hydroxylated (101) face of α-cristobalite SiO₂ with 4.9 OH nm⁻² present as single silanols, band of the rock of CH3 bonded to N (mixed with the rock of CH3 bonded to C; rock of CH2 bonded to C and N; the higher in wavenumber of 2 such; 3 modes per cell) at the reacting site after the step O-H* + Hf(NEtMe)4 → O-Hf(NEtMe)3* + HNEtMe, 1.6 nm² surface cell / r²SCAN+rVV10 (remark: such values missed their lab check in r2SCAN+rVV10; the product may have lower forms) / harmonic vibrational frequency of the band's lowest mode: 1219 1/cm / harmonic wavenumber of the highest mode in the band: 1250 1/cm
amorphous gallium zinc oxide (Ga:Zn = 2:1 in atomic ratio) with interstitial hydrogen, q = -1, H attached to an O that binds Ga at 1.85 Å and 1.97 Å, with the second-nearest O 1.91 Å from H / r²SCAN (remark: a learned potential made the glass; this method's wavenumbers just missed their lab check) / harmonic wavenumber of the O–H stretching mode: 3366 1/cm / oxygen–hydrogen bond length: 0.984 angstrom / H Bader charge: 0.64 e
amorphous In-Ga-Zn oxide (In:Ga:Zn = 2:1:1), Ga atom (neighbours O at 1.83, 1.87, 1.88 and 1.92 Å; nearest metal Ga at 2.73 Å; 2.25 Å from the defect) at an O vacancy (charge +2; the missing O was bonded to 2 Ga and 1 Zn; nearest metals Zn at 2.0 Å, Ga at 2.2 Å, Ga at 2.3 Å, Ga at 2.5 Å and Ga at 3.3 Å) / r²SCAN (remark: such values missed their lab check; a learned potential made the glass) / ⁷¹Ga quadrupole coupling constant (C_Q): 39.6 MHz / quadrupolar asymmetry parameter ηQ: 0.26
gaseous TaCl4(OtBu), name: (tert-butoxo)tetrachlorotantalum / B2GP-PLYP-D3(BJ)//ωB97X-D3(BJ) (remark: not checked against measurements) / vertical IP: 10.26 eV / ionization energy (adiabatic): 9.50 eV / vertical EA: 1.59 eV / adiabatic electron affinity: 1.89 eV / vertical detachment energy (VDE) of the anion: 2.18 eV
HfCo₂Si₂ (I4/mmm, tetragonal), crystal structure from r2SCAN / LAK + Boltzmann transport with a constant mean free path (remark: the same calculation in r2SCAN missed its lab check) / nH(295 K) from the magnitude of the mean Hall coefficient: 29.9 ×10²² cm⁻³ / carrier Hall mobility normalised to a mean free path of 1 nm at 295 K: 0.157 cm²/Vs
hexafluorobutadiene adsorbed on Si(100)-(2×1), with one NH2 and one H on each dimer, and every NH2 on the same side of the row, undissociated, 0.85 molecules/nm² / r²SCAN+rVV10 (remark: at best metastable, as a reacted form is lower in r2SCAN+rVV10) / shortest adsorbate-surface F(ads)···H(surf) contact (non-bonded): 2.31 angstrom
electron-impact fragmentation of LaOBr gas into the cation LaBr⁺ and the atomic anion O⁻ / PBE0-D3(BJ)//ωB97X-D3(BJ) (remark: not checked against measurements) / Eth (thermochemical, 0 K): 11.81 eV
displacement of 3 H₂O from aqueous [Bi(NH₃)₂(H₂O)₆]³⁺ by one NH₃ to form [Bi(NH₃)₃(H₂O)₃]³⁺ / ωB97M-V/SMD//B3LYP-D4 with no outer waters (remark: this method missed its lab check; the method's mean absolute error on like measurements is 8.1 log units) / log10 of the complex formation constant at 25 °C: 5.3 / ΔrG⦵(25 °C): -30.4 kJ/mol